Sr3AlO [Pm-3m] | SevenNet-0 (machine-learned potential) | shear modulus (VRH average) 21.65 GPa | VRH Young's modulus 54.84 GPa | elastic constant C11 62.96 GPa | elastic constant C12 27.23 GPa | elastic constant C44 24.62 GPa | VRH Poisson's ratio 0.267
Ba5SrTe2Se4 [C2/m, monoclinic] | SevenNet-l3i5 (machine-learned potential) | shear modulus (VRH average) 14.60 GPa | VRH Young's modulus 38.06 GPa | VRH Poisson's ratio 0.304 | polycrystalline longitudinal sound velocity 3.268 km/s | vt (polycrystal) 1.735 km/s | elastic Debye temperature θD 171.1 K
ordered Sn0.5Ge0.4Si0.1 [I-4, tetragonal] | MACE-MPA-0 (machine-learned potential) | shear modulus (VRH average) 20.87 GPa | VRH Young's modulus 55.70 GPa | elastic constant C11 80.11 GPa | elastic constant C12 42.34 GPa | elastic constant C13 46.38 GPa | elastic constant C33 75.24 GPa
wurtzite ZnSe [P6_3mc, hexagonal] | LDA | shear modulus (VRH average) 30.09 GPa | VRH Young's modulus 79.12 GPa | elastic constant C11 113.8 GPa | elastic constant C12 55.36 GPa | elastic constant C13 41.77 GPa [experiment: ZnSe (F-43m): shear modulus = 29.1 GPa, Young's modulus = 70.9 GPa]
RbKS [F-43m] | PET-MAD-S 1.6 (machine-learned potential) | shear modulus (VRH average) 8.06 GPa | VRH Young's modulus 21.17 GPa | elastic constant C11 32.97 GPa | elastic constant C12 11.75 GPa | elastic constant C44 6.70 GPa | VRH Poisson's ratio 0.313
ordered In0.5Al0.5As0.25Sb0.75 [P3m1, trigonal] | PBEsol | shear modulus (VRH average) 24.29 GPa | VRH Young's modulus 62.82 GPa | elastic constant C11 85.45 GPa | elastic constant C12 37.66 GPa | elastic constant C13 26.86 GPa | elastic constant C33 102.5 GPa
HfGaAl2 [P4/mmm] | PET-OMat-S (machine-learned potential) | shear modulus (VRH average) 49.99 GPa | VRH Young's modulus 127.9 GPa | elastic constant C11 161.3 GPa | elastic constant C12 74.36 GPa | elastic constant C13 64.05 GPa | elastic constant C33 143.4 GPa
Y6P3Te2S [C2/m] | PET-OMAD-S (machine-learned potential) | shear modulus (VRH average) 49.78 GPa | VRH Young's modulus 123.0 GPa | maximum zone-centre vibrational frequency of the computational cell 327.7 cm-1 | mixing energy relative to Y2PTe and Y2PS in the R-3m structure 31.94 meV/atom | VRH Poisson's ratio 0.235 | polycrystalline longitudinal sound velocity 5.184 km/s
TaTi2W3 [Amm2, orthorhombic] | PET-OMAD-S (machine-learned potential) | shear modulus (VRH average) 50.35 GPa | VRH Young's modulus 138.9 GPa | VRH Poisson's ratio 0.380 | polycrystalline longitudinal sound velocity 4.260 km/s | vt (polycrystal) 1.876 km/s | elastic Debye temperature θD 250.1 K
Cs2CdZrO4 [I-4] | MACE-MPA-0 (machine-learned potential) | shear modulus (VRH average) 8.34 GPa | VRH Young's modulus 22.94 GPa | elastic constant C11 60.10 GPa | elastic constant C12 20.55 GPa | elastic constant C13 27.02 GPa | elastic constant C33 28.58 GPa
SbGa3N3As [Cm] | PBEsol | shear modulus (VRH average) 36.47 GPa | VRH Young's modulus 98.98 GPa | VRH Poisson's ratio 0.357 | polycrystalline longitudinal sound velocity 5.148 km/s | vt (polycrystal) 2.429 km/s | elastic Debye temperature θD 329.7 K
CdBe4SSe4 [I-4m2] | PBEsol | shear modulus (VRH average) 40.86 GPa | VRH Young's modulus 103.9 GPa | elastic constant C11 137.9 GPa | elastic constant C12 28.44 GPa | elastic constant C13 55.97 GPa
Ag2CdGeTe3Se [Cm, monoclinic] | PBEsol | shear modulus (VRH average) 14.19 GPa | VRH Young's modulus 38.66 GPa | maximum zone-centre vibrational frequency of the computational cell 234.8 cm-1 | mixing energy relative to Ag2CdGeTe4 and Ag2CdGeSe4 in the I-42m structure 5.449 meV/atom | VRH Poisson's ratio 0.362 | polycrystalline longitudinal sound velocity 3.304 km/s
TiRuGa [P-62m, hexagonal] | PET-OMat-S (machine-learned potential) | shear modulus (VRH average) 56.93 GPa | VRH Young's modulus 153.7 GPa | elastic constant C11 239.2 GPa | elastic constant C12 167.5 GPa | elastic constant C13 124.5 GPa | elastic constant C33 228.5 GPa
Cs4H4TeS3 [Cm] | r2SCAN | shear modulus (VRH average) 5.17 GPa | VRH Young's modulus 13.63 GPa | VRH Poisson's ratio 0.319 | polycrystalline longitudinal sound velocity 2.351 km/s | vt (polycrystal) 1.212 km/s
Ti3Ir2In3 [P-62m] | SevenNet-l3i5 (machine-learned potential) | shear modulus (VRH average) 26.08 GPa | VRH Young's modulus 72.66 GPa | elastic constant C11 155.0 GPa | elastic constant C12 113.0 GPa | elastic constant C13 87.70 GPa | elastic constant C33 138.8 GPa
Cd3Hg2ZnS6 [P3m1, trigonal] | PBEsol | shear modulus (VRH average) 17.95 GPa | VRH Young's modulus 49.14 GPa | elastic constant C11 84.62 GPa | elastic constant C12 51.16 GPa | elastic constant C13 46.38 GPa
Li5InO4 [P2/m, monoclinic] | SevenNet-l3i5 (machine-learned potential) | shear modulus (VRH average) 53.16 GPa | VRH Young's modulus 134.0 GPa | VRH Poisson's ratio 0.261 | polycrystalline longitudinal sound velocity 6.647 km/s | vt (polycrystal) 3.782 km/s | elastic Debye temperature θD 590.1 K
MgZrCo [Cmcm, orthorhombic] | PET-OMat-S (machine-learned potential) | shear modulus (VRH average) 20.87 GPa | VRH Young's modulus 56.94 GPa | VRH Poisson's ratio 0.364 | polycrystalline longitudinal sound velocity 4.337 km/s | vt (polycrystal) 2.003 km/s | elastic Debye temperature θD 253.7 K
Pd8Ag [I4/mmm] | EAM (force field) | shear modulus (VRH average) 45.92 GPa | VRH Young's modulus 127.1 GPa | elastic constant C11 257.7 GPa | elastic constant C12 125.2 GPa | elastic constant C13 165.8 GPa | elastic constant C33 219.3 GPa
Y2S2Te [Immm] | PBEsol | shear modulus (VRH average) 23.21 GPa | VRH Young's modulus 60.25 GPa | VRH Poisson's ratio 0.298 | polycrystalline longitudinal sound velocity 4.374 km/s | vt (polycrystal) 2.348 km/s
HgSn2Se2Te [P3m1, trigonal] | PET-OMAD-S (machine-learned potential) | shear modulus (VRH average) 5.28 GPa | VRH Young's modulus 15.31 GPa | elastic constant C11 69.37 GPa | elastic constant C12 48.35 GPa | elastic constant C13 50.02 GPa | elastic constant C33 50.40 GPa
ordered ZnS0.25Se0.5Te0.25 [Pmm2, orthorhombic] | PBEsol | shear modulus (VRH average) 28.77 GPa | VRH Young's modulus 74.92 GPa | maximum zone-centre vibrational frequency of the computational cell 301.3 cm-1 | VRH Poisson's ratio 0.302 | polycrystalline longitudinal sound velocity 4.386 km/s | vt (polycrystal) 2.335 km/s
InN [F-43m, cubic] | r2SCAN | shear modulus (VRH average) 55.40 GPa | VRH Young's modulus 146.8 GPa | elastic constant C11 178.3 GPa | elastic constant C12 119.9 GPa | elastic constant C44 84.86 GPa | VRH Poisson's ratio 0.325
Ba2CuPdSn6 [Amm2, orthorhombic] | PET-MAD-S 1.6 (machine-learned potential) | shear modulus (VRH average) 23.34 GPa | VRH Young's modulus 61.22 GPa | maximum zone-centre vibrational frequency of the computational cell 171.1 cm-1 | mixing energy relative to BaPdSn3 and BaCuSn3 in the I4mm structure -3.250 meV/atom | VRH Poisson's ratio 0.311 | polycrystalline longitudinal sound velocity 3.464 km/s
TiMo5Pt2 [P-4m2] | PET-OMat-S (machine-learned potential) | shear modulus (VRH average) 71.77 GPa | VRH Young's modulus 195.3 GPa | elastic constant C11 376.1 GPa | elastic constant C12 170.4 GPa | elastic constant C13 157.6 GPa | elastic constant C33 373.4 GPa
EuCa3Zn2 [P4mm, tetragonal] | PET-OMat-S (machine-learned potential) | shear modulus (VRH average) 16.37 GPa | VRH Young's modulus 39.53 GPa | elastic constant C11 45.64 GPa | elastic constant C12 11.29 GPa | elastic constant C13 13.63 GPa | elastic constant C33 35.11 GPa
Zr2Pt2PbSi [R3m, rhombohedral] | PET-OMat-S (machine-learned potential) | shear modulus (VRH average) 60.41 GPa | VRH Young's modulus 157.4 GPa | elastic constant C11 217.0 GPa | elastic constant C12 94.06 GPa | elastic constant C13 89.19 GPa | elastic constant C33 219.1 GPa
In3AlAsSb3 [Cm] | PBEsol | shear modulus (VRH average) 23.17 GPa | VRH Young's modulus 59.81 GPa | maximum zone-centre vibrational frequency of the computational cell 308.8 cm-1 | VRH Poisson's ratio 0.291 | HV (empirical estimate) 3.498 GPa | polycrystalline longitudinal sound velocity 3.831 km/s
CoCuAl5 [Cm, monoclinic] | EAM (force field) | shear modulus (VRH average) 37.27 GPa | VRH Young's modulus 98.70 GPa | VRH Poisson's ratio 0.324 | polycrystalline longitudinal sound velocity 5.967 km/s | vt (polycrystal) 3.042 km/s | elastic Debye temperature θD 410.0 K
ZrRu2Ge [P4/mmm] | PET-OMAD-S (machine-learned potential) | shear modulus (VRH average) 99.28 GPa | VRH Young's modulus 257.1 GPa | elastic constant C11 321.6 GPa | elastic constant C12 154.6 GPa | elastic constant C13 147.3 GPa | elastic constant C33 337.1 GPa
Na2MgHgF6 [R3] | PET-MAD-S 1.6 (machine-learned potential) | shear modulus (VRH average) 20.03 GPa | VRH Young's modulus 54.11 GPa | elastic constant C11 96.76 GPa | elastic constant C12 53.93 GPa | elastic constant C13 45.45 GPa | elastic constant C33 71.33 GPa